Computed values

HgMnSe2 in Cm, Cu incorporated on the Mn sublattice, 1/8 substitution
functional: GGA-PBE
remark: doubtful: the moment doesn't fit the electron count, so bands are partly filled on this k-mesh
total spin moment per cell: 4.994 Bohr magnetons
maximum local spin moment: 4.062 Bohr magnetons

alpha-HgS, Sb incorporated on the S sublattice, 1/12 substitution
functional: SCAN
total spin moment per cell: 1 Bohr magnetons
maximum local spin moment: 0.262 Bohr magnetons

O8SiZr3 in P-43m, Ga incorporated on the Si sublattice, 1/4 substitution
functional: r2SCAN meta-GGA
total spin moment per cell: 1 Bohr magnetons
maximum local spin moment: 0.047 Bohr magnetons

ordered Ga0.5Al0.5Sb in P3m1, neutral Sb-site vacancy (next to 1 Al and 3 Ga), cell size N_atoms = 36
functional: GGA-PBEsol
remark: doubtful
total spin moment per cell: 0.219 Bohr magnetons
maximum local spin moment: 0.016 Bohr magnetons

quartz (O2Si) in P3_221, H incorporated on the O sublattice, 1/18 substitution
functional: DFT-LDA
total spin moment per cell: 1 Bohr magnetons
maximum local spin moment: 0.258 Bohr magnetons

La2NiO6Zn in R-3, neutral La on the Ni site, cell size N_atoms = 40
functional: GGA-PBE
total spin moment per cell: 1 Bohr magnetons
maximum local spin moment: 0.092 Bohr magnetons

CdMg2O4Zn in Cm, neutral Zn-site vacancy, cell size N_atoms = 32
functional: GGA-PBE
total spin moment per cell: 2 Bohr magnetons
maximum local spin moment: 0.381 Bohr magnetons

AlF3 in Pm-3m, neutral Al-site vacancy, cell size N_atoms = 32
functional: DFT-LDA
total spin moment per cell: 3 Bohr magnetons
maximum local spin moment: 0.314 Bohr magnetons

ordered Ge1.5Si1.5N4 in R3, neutral N-site vacancy (next to 1 Ge and 2 Si), cell size N_atoms = 28
functional: PBE+D3
total spin moment per cell: 1 Bohr magnetons
maximum local spin moment: 0.364 Bohr magnetons

Al2N3Sc in P6_3mc, Si incorporated on the Sc sublattice, 1/6 substitution
functional: GGA-PBEsol
remark: doubtful: the moment doesn't fit the electron count, so bands are partly filled on this k-mesh
total spin moment per cell: 0.840 Bohr magnetons
maximum local spin moment: 0.125 Bohr magnetons

Hf2S3Se in P3m1, neutral Se vacancy, 24-atom cell
functional: r2SCAN+D3(BJ)-ATM
total spin moment per cell: 0.000 Bohr magnetons
maximum local spin moment: 0.000 Bohr magnetons

BN in P-6m2, C substituting for N (site 1 of 2), 1 in 18
functional: rev-vdW-DF2
total spin moment per cell: 0.999 Bohr magnetons
maximum local spin moment: 0.270 Bohr magnetons

Zn4SnSiO8 in F-43m, neutral Zn vacancy, 28-atom cell
functional: GGA-PBEsol
remark: doubtful: the moment doesn't fit the electron count, so bands are partly filled on this k-mesh
total spin moment per cell: 1.113 Bohr magnetons
maximum local spin moment: 0.131 Bohr magnetons

SnMoS4 in P-6m2, In substituting for Sn, 25% In
functional: PBE0
remark: doubtful
total spin moment per cell: 0.000 Bohr magnetons
maximum local spin moment: 0.000 Bohr magnetons

ordered Ga0.5Al0.5P in R3m, neutral Al-site vacancy, cell size N_atoms = 28
functional: GGA-PBE
remark: doubtful: the moment doesn't fit the electron count, so bands are partly filled on this k-mesh
total spin moment per cell: 1.669 Bohr magnetons
maximum local spin moment: 0.470 Bohr magnetons

ordered Sn0.2Si0.8C in Cm, neutral Si-site vacancy (site 4 of 4), cell size N_atoms = 30
functional: revPBE+D3(BJ)
total spin moment per cell: 2.014 Bohr magnetons
maximum local spin moment: 0.333 Bohr magnetons

HfSSe in P3m1, Bi substituting for Se, 11.1% Bi
functional: PBE+D3(BJ)
remark: doubtful
total spin moment per cell: 0.091 Bohr magnetons
maximum local spin moment: 0.023 Bohr magnetons

Mo4SSe3Te4 in P3m1, neutral Mo on the Se site (site 3 of 3), cell size N_atoms = 48
functional: vdW-DF-cx
total spin moment per cell: 1.998 Bohr magnetons
maximum local spin moment: 1.363 Bohr magnetons

zinc-blende AlP in F-43m, neutral P-site vacancy, cell size N_atoms = 54
functional: GGA-PBE
remark: doubtful: the moment doesn't fit the electron count, so bands are partly filled on this k-mesh
total spin moment per cell: 0.747 Bohr magnetons
maximum local spin moment: 0.031 Bohr magnetons

ordered In0.25Ga0.75P in R3m, neutral Ga-site vacancy (site 3 of 3), cell size N_atoms = 32
functional: GGA-PBE
total spin moment per cell: 0.999 Bohr magnetons
maximum local spin moment: 0.196 Bohr magnetons

Li2MnN2 in P-3m1, neutral N-site vacancy, cell size N_atoms = 45
functional: PBEsol+U
total spin moment per cell: 28 Bohr magnetons
maximum local spin moment: 3.563 Bohr magnetons

OZn in I4/mmm, N incorporated on the O sublattice, (001)-oriented, in-plane biaxial strain of -0.8%, 1 of 16 sites doped
functional: vdW-DF-cx
remark: doubtful: the moment doesn't fit the electron count, so bands are partly filled on this k-mesh
total spin moment per cell: 0.757 Bohr magnetons
maximum local spin moment: 0.230 Bohr magnetons

ordered In0.25Ga0.75Te in P3m1, Zn incorporated on the Ga sublattice (site 1 of 3), 1/12 substitution
functional: PBE+D3(BJ)
remark: doubtful
total spin moment per cell: 0.490 Bohr magnetons
maximum local spin moment: 0.016 Bohr magnetons

β-Ga2O3, neutral Ga-site vacancy (4-fold site), cell size N_atoms = 30
functional: r2SCAN+rVV10
total spin moment per cell: 3 Bohr magnetons
maximum local spin moment: 0.770 Bohr magnetons

GeSiO4 in Cc, Al substituting for Si, 16.7% Al
functional: r2SCAN meta-GGA
total spin moment per cell: 1 Bohr magnetons
maximum local spin moment: 0.284 Bohr magnetons

ordered Mg0.75Zn0.25O in R-3m, N incorporated on the O sublattice (next to 6 Mg), 1/36 substitution
functional: PBE+U
total spin moment per cell: 1 Bohr magnetons
maximum local spin moment: 0.470 Bohr magnetons

MgNiO2 in C2/m, neutral Ni vacancy (site 2 of 2), 24-atom cell
functional: GGA-PBE
remark: doubtful
total spin moment per cell: 4 Bohr magnetons
maximum local spin moment: 1.462 Bohr magnetons

Ge2NbO8Y in I-4, In incorporated on the Ge sublattice (site 1 of 2), 1/4 substitution
functional: GGA-PBEsol
remark: doubtful
total spin moment per cell: 1 Bohr magnetons

K2NbO6Ta in P4/mmm, neutral K-site vacancy, cell size N_atoms = 30
functional: r2SCAN meta-GGA
total spin moment per cell: 1 Bohr magnetons
maximum local spin moment: 0.074 Bohr magnetons

ordered SnSe1.5S0.5, Al incorporated on the Sn sublattice (next to 6 Se) in a sheet, 1/12 substitution
functional: GGA-PBEsol
remark: doubtful
total spin moment per cell: 0.965 Bohr magnetons

HfS8Ti2Zr in P2/m, Sb incorporated on the Ti sublattice (site 1 of 2), 1/4 substitution
functional: PBE+D3(BJ)
remark: doubtful
total spin moment per cell: 0.125 Bohr magnetons
maximum local spin moment: 0.024 Bohr magnetons

ordered Hf0.25Ti0.75O2 in C222, vanadium incorporated on the Ti sublattice (site 2 of 2), 1/9 substitution
functional: DFT-LDA
remark: doubtful: the k-mesh, or the interpolation on it, may be too coarse
total spin moment per cell: 0.926 Bohr magnetons
maximum local spin moment: 0.779 Bohr magnetons